According to DFT (r2SCAN), an O atom (bonded to 2 In and 1 Ga; to 3 In and 1 Ga without the defect; 3.94 Å from the defect) at interstitial H (charge -1; as a hydroxyl; nearest metals Ga at 2.5 Å, In at 2.7 Å, In at 2.8 Å, In at 3.0 Å and In at 3.1 Å) in amorphous ternary oxide containing indium and gallium in a mole ratio of 2 to 1 (remark: not checked against measurements; a learned potential made the glass; it may ionize in a larger cell; metals trap two of the electrons, and in HSE06 such forms are almost never as stable as charge +1; includes a lasting rearrangement of the glass; without the cell's charged background, about 0.2 eV higher per unit of positive charge; with the core hole its sign may differ) has an O 1s binding energy shift in the initial-state approximation, relative to the O mean in the pristine film of -0.18 eV and an initial-state O 1s core-level binding energy shift relative to the same atom in the defect-free structure of -0.07 eV.
According to DFT (r2SCAN), an O atom (bonded to 3 In and 1 Zn; to 3 In without the defect; 3.53 Å from the defect) at an O vacancy (charge 0; the missing O was bonded to 2 In and 2 Zn; nearest metals Zn at 1.7 Å, In at 1.8 Å, In at 2.1 Å, Zn at 2.3 Å and Zn at 3.0 Å) in amorphous ternary oxide containing indium and zinc in a mole ratio of 1 to 1 (remark: not checked against measurements; a learned potential made the glass; with the core hole its sign may differ) has an O 1s binding energy shift in the initial-state approximation, relative to the O mean in the pristine film of -0.50 eV and an initial-state O 1s core-level binding energy shift relative to the same atom in the defect-free structure of -0.04 eV.
According to DFT (r2SCAN), an O atom (bonded to 2 Ga and 1 Zn; 3.67 Å from the defect) at interstitial H (charge -1; as a hydroxyl; nearest metals Ga at 2.5 Å, Zn at 2.5 Å, Ga at 2.5 Å, Ga at 2.5 Å and Ga at 2.7 Å) in amorphous In-Ga-Zn oxide (In:Ga:Zn = 1:4:1) (remark: not checked against measurements; a learned potential made the glass; metals trap two of the electrons, and in HSE06 such forms are almost never as stable as charge +1; includes a lasting rearrangement of the glass; without the cell's charged background, about 0.2 eV higher per unit of positive charge; with the core hole its sign may differ) has an O 1s binding energy shift in the initial-state approximation, relative to the O mean in the pristine film of -0.38 eV and an initial-state O 1s core-level binding energy shift relative to the same atom in the defect-free structure of 0.14 eV.
At the DFT (r2SCAN) level, an O atom (bonded to 3 Ga; 2.98 Å from the defect) at interstitial H (charge -1; as a hydroxyl; nearest metals Ga at 2.5 Å, Ga at 2.5 Å, Ga at 2.7 Å, Ga at 3.2 Å and Ga at 3.2 Å) in amorphous Ga2O3 (remark: not checked against measurements; a learned potential made the glass; metals trap two of the electrons; without the cell's charged background, about 0.2 eV higher per unit of positive charge; with the core hole its sign may differ) shows an O 1s binding energy shift in the initial-state approximation, relative to the O mean in the pristine film of -0.10 eV and an initial-state O 1s core-level binding energy shift relative to the same atom in the defect-free structure of -0.02 eV.
At the DFT (r2SCAN) level, an O atom (bonded to 3 In and 1 Zn; 3.36 Å from the defect) at an O vacancy holding one H (charge -1; as H on metal; the missing O was bonded to 3 In; nearest metals In at 1.9 Å, In at 2.0 Å, In at 3.4 Å, In at 3.5 Å and Zn at 3.5 Å) in amorphous ternary oxide containing indium and zinc in a mole ratio of 5 to 1 (remark: not checked against measurements; a learned potential made the glass; it may ionize in a larger cell; metals trap two of the electrons, and in HSE06 such forms are almost never as stable as charge +1; without the cell's charged background, about 0.2 eV higher per unit of positive charge; with the core hole its sign may differ) shows an O 1s binding energy shift in the initial-state approximation, relative to the O mean in the pristine film of -0.15 eV and an initial-state O 1s core-level binding energy shift relative to the same atom in the defect-free structure of -0.13 eV.
According to DFT (r2SCAN), an O atom (bonded to 3 In and 1 Zn; 3.24 Å from the defect) at an O vacancy with one H 3.2 Å away (charge -1; as H on metal; the missing O was bonded to 1 In, 1 Ga and 1 Zn; the metals nearest to the vacant site are In at 1.7 Å, In at 2.0 Å, In at 2.3 Å, Zn at 2.3 Å and Zn at 3.7 Å) in In-Ga-Zn oxide (amorphous, 5:1:6 metal atomic ratio) (remark: not checked against measurements; a learned potential made the glass; the structure isn't a minimum in HSE06; metals trap two of the electrons, and in HSE06 such forms are almost never as stable as charge +1; without the cell's charged background, about 0.2 eV higher per unit of positive charge; with the core hole its sign may differ) has an O 1s binding energy shift in the initial-state approximation, relative to the O mean in the pristine film of -0.21 eV and an initial-state O 1s core-level binding energy shift relative to the same atom in the defect-free structure of -0.09 eV.
According to DFT (r2SCAN), an O atom (bonded to 1 In, 1 Ga and 1 Zn; 2.95 Å from the defect) at an O vacancy (charge +2; the missing O was bonded to 2 In, 1 Ga and 1 Zn; nearest metals In at 2.3 Å, Zn at 2.5 Å, Ga at 2.8 Å, In at 2.8 Å and Ga at 3.0 Å) in In-Ga-Zn oxide (amorphous, 1:1:2 metal atomic ratio) (remark: not checked against measurements; a learned potential made the glass; without the cell's charged background, about 0.2 eV higher per unit of positive charge; with the core hole its sign may differ) has an O 1s binding energy shift in the initial-state approximation, relative to the O mean in the pristine film of 0.48 eV and an initial-state O 1s core-level binding energy shift relative to the same atom in the defect-free structure of 0.44 eV.
At the DFT (r2SCAN) level, an O atom (bonded to 2 In and 2 Ga; 3.90 Å from the defect) at an O vacancy holding two H (charge +2; as one H on metal and a hydroxyl; the missing O was bonded to 2 In and 1 Zn; nearest metals In at 1.8 Å, Zn at 2.5 Å, Zn at 2.7 Å, In at 2.8 Å and Zn at 3.2 Å) in In-Ga-Zn oxide (amorphous, 2:1:2 metal atomic ratio) (remark: not checked against measurements; a learned potential made the glass; the structure isn't a minimum in HSE06; includes a lasting rearrangement of the glass; without the cell's charged background, about 0.2 eV higher per unit of positive charge; with the core hole its sign may differ) shows an O 1s binding energy shift in the initial-state approximation, relative to the O mean in the pristine film of 0.34 eV and an initial-state O 1s core-level binding energy shift relative to the same atom in the defect-free structure of 0.09 eV.
At the DFT (r2SCAN) level, an O atom (bonded to 1 In and 2 Ga; 3.28 Å from the defect) at an O vacancy holding one H (charge -1; as H on metal; the missing O was bonded to 3 Ga; nearest metals Ga at 1.6 Å, Ga at 2.1 Å, Ga at 2.9 Å, In at 3.1 Å and In at 3.4 Å) in amorphous ternary oxide containing indium and gallium in a mole ratio of 1 to 2 (remark: not checked against measurements; a learned potential made the glass; metals trap two of the electrons, and in HSE06 such forms are almost never as stable as charge +1; includes a lasting rearrangement of the glass; without the cell's charged background, about 0.2 eV higher per unit of positive charge; with the core hole its sign may differ) shows an O 1s binding energy shift in the initial-state approximation, relative to the O mean in the pristine film of 0.43 eV and an initial-state O 1s core-level binding energy shift relative to the same atom in the defect-free structure of 0.26 eV.
At the DFT (r2SCAN) level, an O atom (bonded to 3 Ga; 3.50 Å from the defect) at an O vacancy (charge +2; the missing O was bonded to 2 In and 2 Ga; nearest metals Ga at 1.7 Å, Ga at 2.2 Å, In at 2.5 Å, In at 2.9 Å and Ga at 3.1 Å) in amorphous ternary oxide containing indium and gallium in a mole ratio of 1 to 5 (remark: not checked against measurements; a learned potential made the glass; includes a lasting rearrangement of the glass; without the cell's charged background, about 0.2 eV higher per unit of positive charge; with the core hole its sign may differ) shows an O 1s binding energy shift in the initial-state approximation, relative to the O mean in the pristine film of 0.72 eV and an initial-state O 1s core-level binding energy shift relative to the same atom in the defect-free structure of 0.54 eV.
According to DFT (r2SCAN), an O atom (bonded to 3 In and 1 Zn; to 3 In without the defect; 3.33 Å from the defect) at an O vacancy (charge 0; the missing O was bonded to 3 In and 1 Zn; nearest metals In at 1.8 Å, In at 2.1 Å, Zn at 2.4 Å, In at 2.4 Å and Ga at 2.9 Å) in In-Ga-Zn oxide (amorphous, 3:1:1 metal atomic ratio) (remark: not checked against measurements; a learned potential made the glass; with the core hole its sign may differ) has an O 1s binding energy shift in the initial-state approximation, relative to the O mean in the pristine film of -0.48 eV and an initial-state O 1s core-level binding energy shift relative to the same atom in the defect-free structure of 0.09 eV.
At the DFT (r2SCAN) level, an O atom (bonded to 2 Ga and 2 Zn; 2.60 Å from the defect) at an O vacancy (charge +2; the missing O was bonded to 2 Ga and 2 Zn; nearest metals Ga at 2.2 Å, Zn at 2.4 Å, Zn at 2.5 Å, Ga at 2.6 Å and Ga at 3.2 Å) in amorphous Ga-Zn oxide (Ga:Zn = 1:1) (remark: not checked against measurements; a learned potential made the glass; without the cell's charged background, about 0.2 eV higher per unit of positive charge; with the core hole its sign may differ) shows an O 1s binding energy shift in the initial-state approximation, relative to the O mean in the pristine film of 0.54 eV and an initial-state O 1s core-level binding energy shift relative to the same atom in the defect-free structure of 0.49 eV.
According to DFT (r2SCAN), an O atom (bonded to 1 Ga and 3 Zn; 3.04 Å from the defect) at interstitial H (charge -1; as H on metal; nearest metals Zn at 1.7 Å, Zn at 1.8 Å, Zn at 2.7 Å, Zn at 3.0 Å and Zn at 3.3 Å) in amorphous ternary oxide containing gallium and zinc in a mole ratio of 1 to 2 (remark: not checked against measurements; a learned potential made the glass; usually not the lowest form at this charge; includes a lasting rearrangement of the glass; without the cell's charged background, about 0.2 eV higher per unit of positive charge; with the core hole its sign may differ) has an O 1s binding energy shift in the initial-state approximation, relative to the O mean in the pristine film of -0.09 eV and an initial-state O 1s core-level binding energy shift relative to the same atom in the defect-free structure of -0.07 eV.
According to DFT (r2SCAN), an O atom (bonded to 3 In and 1 Zn; 3.79 Å from the defect) at interstitial H (charge +1; as a hydroxyl; nearest metals Zn at 2.3 Å, Ga at 2.5 Å, Ga at 2.6 Å, In at 2.6 Å and In at 2.9 Å) in In-Ga-Zn oxide (amorphous, 2:1:3 metal atomic ratio) (remark: not checked against measurements; a learned potential made the glass; without the cell's charged background, about 0.2 eV higher per unit of positive charge; with the core hole its sign may differ) has an O 1s binding energy shift in the initial-state approximation, relative to the O mean in the pristine film of 0.11 eV and an initial-state O 1s core-level binding energy shift relative to the same atom in the defect-free structure of 0.07 eV.
According to DFT (r2SCAN), an O atom (bonded to 4 Zn; 2.91 Å from the defect) at interstitial H (charge +1; as a hydroxyl; nearest metals Zn at 2.5 Å, Zn at 2.6 Å, Zn at 2.6 Å, Zn at 2.7 Å and Zn at 2.7 Å) in amorphous ternary oxide containing gallium and zinc in a mole ratio of 1 to 5 (remark: not checked against measurements; a learned potential made the glass; includes a lasting rearrangement of the glass; without the cell's charged background, about 0.2 eV higher per unit of positive charge; with the core hole its sign may differ) has an O 1s binding energy shift in the initial-state approximation, relative to the O mean in the pristine film of 0.29 eV and an initial-state O 1s core-level binding energy shift relative to the same atom in the defect-free structure of 0.32 eV.
At the DFT (r2SCAN) level, an O atom (bonded to 3 In and 1 Zn; 3.44 Å from the defect) at interstitial H (charge +1; as a hydroxyl; nearest metals Ga at 2.5 Å, Zn at 2.6 Å, In at 3.0 Å, Zn at 3.0 Å and Zn at 3.1 Å) in In-Ga-Zn oxide (amorphous, 1:3:6 metal atomic ratio) (remark: not checked against measurements; a learned potential made the glass; without the cell's charged background, about 0.2 eV higher per unit of positive charge; with the core hole its sign may differ) shows an O 1s binding energy shift in the initial-state approximation, relative to the O mean in the pristine film of -0.40 eV and an initial-state O 1s core-level binding energy shift relative to the same atom in the defect-free structure of 0.13 eV.
According to DFT (r2SCAN), an O atom (bonded to 1 In and 3 Zn; to 2 In and 2 Zn without the defect; 2.58 Å from the defect) at an O vacancy (charge +2; the missing O was bonded to 2 In and 2 Zn; nearest metals Zn at 2.3 Å, Zn at 2.3 Å, In at 2.7 Å, In at 3.0 Å and Zn at 3.0 Å) in amorphous In-Zn oxide (In:Zn = 1:2) (remark: not checked against measurements; a learned potential made the glass; without the cell's charged background, about 0.2 eV higher per unit of positive charge; with the core hole its sign may differ) has an O 1s binding energy shift in the initial-state approximation, relative to the O mean in the pristine film of 0.34 eV and an initial-state O 1s core-level binding energy shift relative to the same atom in the defect-free structure of -0.25 eV.
According to DFT (r2SCAN), an O atom (bonded to 3 Ga; 3.93 Å from the defect) at an O vacancy with one H 2.0 Å away (charge -1; as H on metal; the missing O was bonded to 3 Ga; the metals nearest to the vacant site are Ga at 1.2 Å, Ga at 1.5 Å, Ga at 2.9 Å, Ga at 3.3 Å and Ga at 3.5 Å) in amorphous ternary oxide containing gallium and zinc in a mole ratio of 5 to 1 (remark: not checked against measurements; a learned potential made the glass; metals trap two of the electrons; includes a lasting rearrangement of the glass; without the cell's charged background, about 0.2 eV higher per unit of positive charge; with the core hole its sign may differ) has an O 1s binding energy shift in the initial-state approximation, relative to the O mean in the pristine film of 0.51 eV and an initial-state O 1s core-level binding energy shift relative to the same atom in the defect-free structure of 0.05 eV.
At the DFT (r2SCAN) level, an O atom (bonded to 1 In, 1 Ga and 2 Zn; 3.75 Å from the defect) at interstitial H (charge -1; as H on metal; nearest metals Zn at 1.6 Å, Zn at 1.8 Å, In at 2.6 Å, Ga at 3.1 Å and Ga at 3.4 Å) in In-Ga-Zn oxide (amorphous, 2:3:1 metal atomic ratio) (remark: not checked against measurements; a learned potential made the glass; usually not the lowest form at this charge; includes a lasting rearrangement of the glass; without the cell's charged background, about 0.2 eV higher per unit of positive charge; with the core hole its sign may differ) shows an O 1s binding energy shift in the initial-state approximation, relative to the O mean in the pristine film of -0.14 eV and an initial-state O 1s core-level binding energy shift relative to the same atom in the defect-free structure of -0.14 eV.
At the DFT (r2SCAN) level, an O atom (bonded to 4 In; 3.22 Å from the defect) at interstitial H (charge +1; as a hydroxyl; nearest metals Ga at 2.4 Å, In at 2.6 Å, In at 2.7 Å, In at 2.8 Å and In at 3.1 Å) in amorphous ternary oxide containing indium and gallium in a mole ratio of 3 to 1 (remark: not checked against measurements; a learned potential made the glass; without the cell's charged background, about 0.2 eV higher per unit of positive charge; with the core hole its sign may differ) shows an O 1s binding energy shift in the initial-state approximation, relative to the O mean in the pristine film of -0.08 eV and an initial-state O 1s core-level binding energy shift relative to the same atom in the defect-free structure of 0.14 eV.
At the DFT (r2SCAN) level, an O atom (bonded to 3 In and 1 Zn; 3.24 Å from the defect) at an O vacancy (charge +2; the missing O was bonded to 3 In; nearest metals In at 1.9 Å, In at 2.2 Å, In at 2.5 Å, In at 3.0 Å and In at 3.2 Å) in amorphous ternary oxide containing indium and zinc in a mole ratio of 2 to 1 (remark: not checked against measurements; a learned potential made the glass; without the cell's charged background, about 0.2 eV higher per unit of positive charge; with the core hole its sign may differ) shows an O 1s binding energy shift in the initial-state approximation, relative to the O mean in the pristine film of 0.04 eV and an initial-state O 1s core-level binding energy shift relative to the same atom in the defect-free structure of 0.04 eV.
According to DFT (r2SCAN), an O atom (bonded to 2 In, 1 Ga and 1 Zn; 2.55 Å from the defect) at interstitial H (charge -1; as H on metal; nearest metals Zn at 1.9 Å, Ga at 2.0 Å, In at 2.1 Å, In at 3.1 Å and In at 3.1 Å) in In-Ga-Zn oxide (amorphous, 10:1:1 metal atomic ratio) (remark: not checked against measurements; a learned potential made the glass; usually not the lowest form at this charge; without the cell's charged background, about 0.2 eV higher per unit of positive charge; with the core hole its sign may differ) has an O 1s binding energy shift in the initial-state approximation, relative to the O mean in the pristine film of 0.49 eV and an initial-state O 1s core-level binding energy shift relative to the same atom in the defect-free structure of -0.18 eV.
At the DFT (r2SCAN) level, an O atom (bonded to 2 Ga and 1 Zn; 2.73 Å from the defect) at an O vacancy holding two H (charge 0; as two H on metals; the missing O was bonded to 2 Ga and 2 Zn; nearest metals Zn at 1.7 Å, Ga at 2.0 Å, Ga at 2.2 Å, Zn at 2.4 Å and Zn at 3.5 Å) in amorphous ternary oxide containing gallium and zinc in a mole ratio of 2 to 1 (remark: not checked against measurements; a learned potential made the glass; with the core hole its sign may differ) shows an O 1s binding energy shift in the initial-state approximation, relative to the O mean in the pristine film of -0.48 eV and an initial-state O 1s core-level binding energy shift relative to the same atom in the defect-free structure of -0.03 eV.
According to DFT (r2SCAN), an O atom (bonded to 1 In and 3 Zn; 2.88 Å from the defect) at interstitial H (charge -1; as a hydroxyl; nearest metals Zn at 2.4 Å, Zn at 2.7 Å, Zn at 2.7 Å, In at 2.8 Å and In at 2.9 Å) in amorphous ternary oxide containing indium and zinc in a mole ratio of 1 to 3 (remark: not checked against measurements; a learned potential made the glass; it may ionize in a larger cell; metals trap two of the electrons, and in HSE06 such forms are almost never as stable as charge +1; includes a lasting rearrangement of the glass; without the cell's charged background, about 0.2 eV higher per unit of positive charge; with the core hole its sign may differ) has an O 1s binding energy shift in the initial-state approximation, relative to the O mean in the pristine film of 0.20 eV and an initial-state O 1s core-level binding energy shift relative to the same atom in the defect-free structure of -0.22 eV.
At the DFT (r2SCAN) level, an O atom (bonded to 2 In and 1 Ga; 3.78 Å from the defect) at interstitial H (charge -1; as H on metal; nearest metals In at 1.9 Å, In at 1.9 Å, Zn at 2.3 Å, In at 2.7 Å and Ga at 3.3 Å) in In-Ga-Zn oxide (amorphous, 3:2:1 metal atomic ratio) (remark: not checked against measurements; a learned potential made the glass; usually not the lowest form at this charge; without the cell's charged background, about 0.2 eV higher per unit of positive charge; with the core hole its sign may differ) shows an O 1s binding energy shift in the initial-state approximation, relative to the O mean in the pristine film of -0.10 eV and an initial-state O 1s core-level binding energy shift relative to the same atom in the defect-free structure of 0.06 eV.
According to DFT (r2SCAN), an O atom (bonded to 4 Zn; 2.95 Å from the defect) at an O vacancy holding one H (charge +1; as H on metal; the missing O was bonded to 1 In and 3 Zn; nearest metals Zn at 2.0 Å, Zn at 2.2 Å, In at 2.6 Å, Zn at 2.7 Å and Zn at 3.2 Å) in amorphous In-Zn oxide (In:Zn = 1:5) (remark: not checked against measurements; a learned potential made the glass; without the cell's charged background, about 0.2 eV higher per unit of positive charge; with the core hole its sign may differ) has an O 1s binding energy shift in the initial-state approximation, relative to the O mean in the pristine film of 0.03 eV and an initial-state O 1s core-level binding energy shift relative to the same atom in the defect-free structure of 0.10 eV.
At the DFT (r2SCAN) level, an O atom (neighbours Ga at 1.94 Å (which has 3 O), In at 2.05 Å (4 O), In at 2.30 Å (6 O), In at 2.33 Å (6 O); 3.17 Å from the defect) at an O vacancy holding one H (charge -1; as H on metal; the missing O was bonded to 2 In, 1 Ga and 1 Zn; nearest metals In at 1.7 Å, Ga at 1.8 Å, Zn at 2.3 Å, In at 2.5 Å and Zn at 3.8 Å) in amorphous In-Ga-Zn oxide (In:Ga:Zn = 4:1:1) (remark: not checked against measurements; a learned potential made the glass; metals trap two of the electrons, and in HSE06 such forms are almost never as stable as charge +1; without the cell's charged background, about 0.2 eV higher per unit of positive charge; with the core hole its sign may differ) shows an O 1s binding energy shift in the initial-state approximation, relative to the O mean in the pristine film of 0.35 eV and an initial-state O 1s core-level binding energy shift relative to the same atom in the defect-free structure of 0.17 eV.
At the DFT (r2SCAN) level, an O atom (bonded to 1 In, 1 Ga and 1 Zn; 2.86 Å from the defect) at an O vacancy with one H 4.2 Å away (charge -1; as H on metal; the missing O was bonded to 2 In and 1 Zn; the metals nearest to the vacant site are In at 1.6 Å, In at 1.8 Å, Zn at 2.2 Å, Zn at 2.6 Å and In at 3.4 Å) in low-density amorphous InGaZnO4 (5.24 g/cm³) (remark: not checked against measurements; a learned potential made the glass; metals trap two of the electrons, and in HSE06 such forms are almost never as stable as charge +1; without the cell's charged background, about 0.2 eV higher per unit of positive charge; with the core hole its sign may differ) shows an O 1s binding energy shift in the initial-state approximation, relative to the O mean in the pristine film of -0.31 eV and an initial-state O 1s core-level binding energy shift relative to the same atom in the defect-free structure of -0.03 eV.
According to DFT (r2SCAN), an O atom (of a hydroxyl; neighbours Ga at 1.88 Å (which has 4 O), In at 2.12 Å (6 O); H at 0.994 Å; 0.99 Å from the defect) at interstitial H (charge +1; as a hydroxyl; nearest metals Ga at 2.5 Å, In at 2.7 Å, In at 2.7 Å, Ga at 2.8 Å and In at 3.1 Å) in amorphous ternary oxide containing indium and gallium in a mole ratio of 1 to 1 (remark: not checked against measurements; a learned potential made the glass; without the cell's charged background, about 0.2 eV higher per unit of positive charge; with the core hole its sign may differ) has an O 1s binding energy shift in the initial-state approximation, relative to the O mean in the pristine film of 0.28 eV and an initial-state O 1s core-level binding energy shift relative to the same atom in the defect-free structure of 0.70 eV.
According to DFT (r2SCAN), an O atom (bonded to 4 In; to 4 In and 1 Zn without the defect; 3.78 Å from the defect) at an O vacancy holding two H (charge +2; as one H on metal and a hydroxyl; the missing O was bonded to 1 In and 2 Zn; nearest metals Zn at 1.9 Å, Zn at 2.0 Å, In at 2.1 Å, In at 3.3 Å and Ga at 3.4 Å) in In-Ga-Zn oxide (amorphous, 3:1:2 metal atomic ratio) (remark: not checked against measurements; a learned potential made the glass; without the cell's charged background, about 0.2 eV higher per unit of positive charge; with the core hole its sign may differ) has an O 1s binding energy shift in the initial-state approximation, relative to the O mean in the pristine film of -0.12 eV and an initial-state O 1s core-level binding energy shift relative to the same atom in the defect-free structure of 0.23 eV.
At the DFT (r2SCAN) level, an O atom (bonded to 1 Ga and 3 Zn; 3.55 Å from the defect) at interstitial H (charge +1; as a hydroxyl; nearest metals Zn at 2.3 Å, Ga at 2.3 Å, Zn at 2.8 Å, Ga at 2.9 Å and Ga at 3.0 Å) in amorphous In-Ga-Zn oxide (In:Ga:Zn = 1:3:2) (remark: not checked against measurements; a learned potential made the glass; includes a lasting rearrangement of the glass; without the cell's charged background, about 0.2 eV higher per unit of positive charge; with the core hole its sign may differ) shows an O 1s binding energy shift in the initial-state approximation, relative to the O mean in the pristine film of 0.58 eV and an initial-state O 1s core-level binding energy shift relative to the same atom in the defect-free structure of 0.28 eV.